DFT results

With SevenNet-l3i5+D3(BJ) (machine-learned potential), we obtain for a (110)-oriented GaCo2Nb2Sb surface [#122] (6.1 Å thick) a surface energy γ of 2.2 J m⁻².
With r2SCAN, we obtain for a (101)-oriented Zn3HfMg2 surface [#123] (12.0 Å thick) an average nearest-neighbour interatomic distance of 2.797 angstrom, a distance between the top and bottom atomic planes of the slab of 11.34 angstrom and a shortest interatomic distance of 2.754 angstrom.
Calculations on a (10-10)-oriented Zr6GeSb2 surface [#189] (6.5 Å thick) with PBEsol yield a density of states N(E) averaged over approximately E_F ± 0.2 eV of 1.079 states/eV per atom.
Calculations on ZrTiCuAu3 [Imm2] with r2SCAN yield a formation energy from the elements of -0.5 eV/atom.
Calculations on Co substituting for Sn in chalcopyrite ZnSnAs2 [I-42d] (1 in 10) with OFR2 (remark: doubtful: it includes the strain energy of another functional's geometry) yield a ΔE_sub of 1.4 eV.
Calculations on a neutral vacancy on the lithium sublattice (VLi) in BaLiP [#194] (24 atoms per supercell, pure elements as reference) with SevenNet-0 (machine-learned potential) yield an energy of formation of 0.9 eV.
Calculations on a two-dimensional (2D) nanosheet of InSbSSe2 [#156] (2 monolayers) with HSEsol yield an effective mass of electrons of 0.18 m_e.
Calculations on Pb2In2KCs [#99] with PBEsol (remark: doubtful) yield a density of states N(E) averaged over approximately E_F ± 0.4 eV of 0.204 states/eV per atom.
Calculations on Mn2SiGe3 [#38] with MS0 (remark: not the ground state) yield a density of states N(E) averaged over approximately E_F ± 0.4 eV of 0.210 states/eV per atom, a DOS spin polarization near E_F of 77.63 % and a largest atomic spin magnetic moment of 1.115 Bohr magnetons.
With r2SCAN+D3(BJ), we obtain for a neutral vacancy on the copper sublattice (VCu) (next to 4 Al and 8 Pt) in AlCu2Pt4Ru [#123] (32-site supercell) a density of states N(E) averaged over approximately E_F ± 0.4 eV of 0.848 states/eV per atom.
Calculations on Pd2La2Ge [#127] with r2SCAN+D3(BJ)-ATM yield a calculated band-gap energy of 0.0 eV.
With r2SCAN+rVV10, we obtain for Fe substituting for Cu (site 1 of 2) in Cu [C2/m] (1 in 27) (remark: doubtful: it includes the strain energy of another functional's geometry) a ΔE_sub of 0.8 eV.
With r2SCAN+SOC, we obtain for In substituting for Nb in Cs2RbNbOF5 [I4mm] (1 in 4) (remark: doubtful: a missing or small moment may come from starting with too little spin, or none) a density of states N(E) averaged over approximately E_F ± 0.4 eV of 0.211 states/eV per atom.
With r2SCAN, we obtain for Cr4W [#87] a lattice parameter along the a axis of 6.507 angstrom, a cell parameter along the c axis of 2.916 angstrom, a density ρ of 10.54 g/cm³, an average nearest-neighbour interatomic distance of 2.493 angstrom and a shortest interatomic distance of 2.477 angstrom.
Calculations on Te substituting for As (site 2 of 2) in In4As3Sb [P-4m2] (1 in 12) with r2SCAN+D3(BJ) (remark: doubtful) yield a ΔE_sub of 0.1 eV.
With PBEsol, we obtain for TiCa2GeO6 [#87] an effective mass of electrons of 0.76 m_e.
With PBEsol, we obtain for a (0001)-oriented surface of AmCl3 (americium trichloride) [#176] (6.2 Å thick) a surface energy γ of 0.4 J m⁻².
Calculations on a (110)-oriented Ag8Sc surface [#139] (12.2 Å thick) with r2SCAN yield a surface energy γ of 0.9 J m⁻².
Calculations on a (010)-oriented BaN3Cl surface [#11] (8.9 Å thick) with HSE06 yield a calculated band-gap energy of 5.4 eV.
Calculations on TiIr2 [Fd-3m] with r2SCAN yield a density of states N(E) averaged over approximately E_F ± 0.4 eV of 1.184 states/eV per atom.
Calculations on Ag3RbBr6 [#1] with HISS yield a calculated largest gap near E_F of 2.842 eV and a calculated energy gap between occupied and unoccupied states of 0.846 eV.
With r2SCAN, we obtain for tantalum replacing niobium (TaNb) in AlFeMnNb [#216] (on 1 of 8 sublattice sites) a ΔE_sub of 0.0 eV.
With LDA, we obtain for lead replacing magnesium (PbMg) in Pt5MgP [#123] (on 1 of 4 sublattice sites) (remark: doubtful: it includes the strain energy of another functional's geometry) a ΔE_sub of 2.3 eV.
Calculations on BiCo2O6 [#162] with PBEsol yield a density of states N(E) averaged over approximately E_F ± 0.4 eV of 0.648 states/eV per atom, a DOS spin polarization near E_F of -35.31 % and a largest atomic spin magnetic moment of 0.534 Bohr magnetons.